Calculated properties

Q: What does DFT-r2SCAN give for a neutral C interstitial in HfZrN2 (space group R-3m) (28-atom cell, from the pure elements)?
A: The formation energy is 4.08 eV.

Q: What does DFT-PBEsol give for a neutral boron self-interstitial (B_i) in orthorhombic TiNbB2 (space group Amm2) (28-atom simulation cell, with respect to the elemental phases)?
A: The formation energy is 2.22 eV.

Task: estimate the MACE-MPA-0 (machine-learned potential) result for a neutral C vacancy in ZrTaC2 (space group R-3m) (28-atom cell, from the pure elements).
Answer: formation energy 1.06 eV

Q: What does DFT-PBEsol give for a neutral indium-on-antimony antisite (In_Sb) in trigonal Ni2CuInSb (space group P3m1) (30-atom simulation cell, with respect to the elemental phases) (remark: doubtful)?
A: The formation energy is 0.31 eV.

Task: estimate the MACE-MPA-0 (machine-learned potential) result for a neutral oxygen-site vacancy (V_O) in magnesite (MgCO3) (space group R-3c) (40-atom simulation cell, with respect to the elemental phases).
Answer: formation energy 5.79 eV

Q: What does PET-OMAD-S (machine-learned potential) give for a neutral platinum-on-palladium antisite (Pt_Pd) in monoclinic PtPdSi2 (space group P21/m) (32-atom simulation cell, with respect to the elemental phases)?
A: The formation energy is -0.21 eV.

Q: What does PET-OMat-S (machine-learned potential) give for a neutral H interstitial in HfZr4C2N3 (space group Cm) (30-atom cell, from the pure elements)?
A: The formation energy is 1.12 eV.

Q: What does DFT-PBEsol give for a neutral fluorine-site vacancy (V_F) in cubic K2SiF6 (36-atom simulation cell, with respect to the elemental phases)?
A: The formation energy is 6.30 eV.